DFT results

Zr2SrBaO6 (Pmma, No. 51), Pmma order with 67% unlike pairs / DFT-LDA (remark: doubtful: it includes the strain energy of another functional's geometry) / energy per atom referenced to the Imm2 atomic arrangement 3.549 meV per atom
Pb2SnSTe2 (C2/m, No. 12), Immm order / PET-OMat-S (machine-learned potential) / energy per atom referenced to the Imm2 atomic arrangement 7.549 meV per atom
Ti2Mg2SrO7 (P1, No. 1), Cm order with 67% unlike pairs / DFT-LDA (remark: doubtful: it includes the strain energy of another functional's geometry) / energy per atom referenced to the Imm2 atomic arrangement 133.1 meV per atom